At the harmonic transition-state theory on RPBE//rev-vdW-DF2 level, the reaction Ru(PhEt)(chd)* → Ru(cyclo[C(CHCH3)CHCHCHCHCH])(chd)* + H* on Ru(10-11) (PhEt: ethylbenzene, chd: 1,3-cyclohexadiene) (remark: an adsorbed state has a lower form, perhaps behind a barrier) shows a log10(kf/s⁻¹) at 200 °C of 5.6, a log10(kf/s⁻¹) at 300 °C of 6.9 and a log10(kf/s⁻¹) at 400 °C of 7.9. According to harmonic transition-state theory on RPBE//rev-vdW-DF2, the reaction Rh(acac)3* → Rh(acac)2* + acac* on Rh(211) predosed with 0.6 CH3 per nm² (1.78 nm² cell, acac: acetylacetonate) (remark: DFT didn't follow the whole path; may be too fast, as any rise to the separated fragments isn't counted) has a log10(kf/s⁻¹) at 200 °C of -2.6, a log10(kf/s⁻¹) at 300 °C of 0.1 and a log10(kf/s⁻¹) at 400 °C of 2.0. According to harmonic transition-state theory on optB88-vdW//rev-vdW-DF2, CH2CHCCH* → CHCHCCH* + H* on the Al-terminated NiAl(100) surface (remark: the same calculation in rev-vdW-DF2 missed its lab check on barriers) has a log10(kf/s⁻¹) at 200 °C of 2.8, a log10(kf/s⁻¹) at 300 °C of 4.7, a log10(kf/s⁻¹) at 400 °C of 6.0, a log10 of the backward rate constant in site⁻¹ s⁻¹ at 300 °C and unit coverages of 3.2 and a base-10 logarithm of the reactive sticking coefficient at 300 °C of 0.0.